DFT results

| Compound | Case | Method | Remark | Segregation energy relative to a substitutional site in bulk Mo (negative = favorable segregation) [eV] |
|---|---|---|---|---|
| Ta impurity at the bcc-Mo Σ19(116)[1-10] STGB | X_Mo substitutional at the GB, distance to GB plane 1.6 Å, one X atom per 0.61 nm² | DFT (r2SCAN) | this method missed its lab check | -0.01 |